Compound	Symmetry	System	Theory	Remark	Result
Ta₂ZrCN₂	Pm	-	HISS	-	electronic DOS in a window of about ±0.4 eV centered on the Fermi energy 0.281 states/eV per atom
Mo₂InC	P6̄m2	-	PBEsol	-	electronic DOS in a window of about ±0.2 eV centered on the Fermi energy 0.554 states/eV per atom; ⟨v_F⟩ 3.796 10⁵ m/s; ħω_p (directional average) 4.380 eV; bare in-plane plasma frequency ω_p,ab 4.853 eV; c-axis unscreened plasma energy 3.232 eV; directionally averaged resistivity–mean free path product 11.23 10⁻¹⁶ Ω m²
Zn₂Si	Immm	-	PBEsol	without LO-TO splitting	highest-frequency Γ mode without LO–TO splitting 187 cm-1
HfTi2Fe	Immm	-	PBEsol	-	computed bandgap energy 0.0 eV
Be₅Ti	P6/mmm	on the lattice of Be5Hf	HISS	-	computed bandgap energy 0.0 eV
Nb₄SnC₂P	P6̄m2	-	PET-MAD-S 1.6 (machine-learned potential)	-	atomic volume 15 A^3/atom
Hf₂N₂Te	Immm	-	TASK	-	computed bandgap energy 1.6 eV
NiAu₂Si	I4/mmm	-	r²SCAN+rVV10	-	electronic DOS in a window of about ±0.2 eV centered on the Fermi energy 0.504 states/eV per atom; ⟨v_F⟩ 6.126 10⁵ m/s
AlZn₃	R3̄m	-1.5% biaxial strain in the (0001) plane	HSE06	doubtful: it relaxed to a cell whose proportions differ from the given one's by over 8%	frequency of the lowest Γ-point optical mode (negative values denote imaginary frequencies) 96.69 cm-1
Mg₃Zn₂S₃Se₂	R3m	-0.75% uniaxial strain along [1-100]	PBEsol	-	atomic volume 22 A^3/atom
In2Ge2S7	C2/m	-	HSE06	doubtful: it relaxed to a cell whose proportions differ from the given one's by over 8%	formation energy from the elements -0.3 eV atom⁻¹
Fe₂RuZn₃	P4/mmm	-	SevenNet-l3i5 (machine-learned potential)	doubtful: it relaxed to a cell whose proportions differ from the given one's by over 8%	formation energy from the elements 0.1 eV atom⁻¹
BaCu	Cmcm	-	optB88-vdW	-	atomic volume 32 A^3/atom
SrLu₂S₂H₄	I4/mmm	-	HSE06	-	frequency of the lowest Γ-point optical mode (negative values denote imaginary frequencies) 70.46 cm-1
AuAlSe₂	I4̄2d	-	r²SCAN+D3(BJ)-ATM	without LO-TO splitting	highest-frequency Γ mode without LO–TO splitting 355 cm-1
beta-MoB	Cmcm	+1.6% biaxial strain in the (001) plane, other dimensions held	HSE06	-	frequency of the lowest Γ-point optical mode (negative values denote imaginary frequencies) 179.2 cm-1
InAlAsBi	P222₁	-	PET-MAD-S 1.6 (machine-learned potential)	-	compression modulus 50 GPa
Li2CdSiSe2STe	Cm	+2.4% biaxial strain in the (001) plane, other dimensions held	PBEsol	-	ε(0) 10
CrNi2Ag	P4/mmm	-	r²SCAN	-	electronic DOS in a window of about ±0.2 eV centered on the Fermi energy 0.826 states/eV per atom; ⟨v_F⟩ 3.188 10⁵ m/s
In₅AlP₄As₂	P3m1	-	WC	doubtful: it includes the strain energy of another functional's geometry	formation energy from the elements -0.2 eV atom⁻¹
Sr₂La₄Pd₃Pt₃	I4/mmm	-	HSEsol	-	electronic DOS in a window of about ±0.4 eV centered on the Fermi energy 0.473 states/eV per atom
La₃YS₈	P1	-	PBEsol	-	computed direct band gap 1.907 eV
Ca₆ZrO₈	Fm3̄m	-	HSE06	-	computed bandgap energy 5.8 eV
Ag₂CdSiS₃Se	Cm	-	MACE-MPA-0 (machine-learned potential)	-	polycrystalline shear modulus in the Voigt-Reuss-Hill approximation 14.96 GPa; Young's modulus (Voigt–Reuss–Hill average) 40.83 GPa; ν_H 0.364; aggregate compressional wave velocity V_P 3.898 km s⁻¹; polycrystalline transverse sound velocity 1.800 km s⁻¹; Debye temperature from elastic constants 209.6 K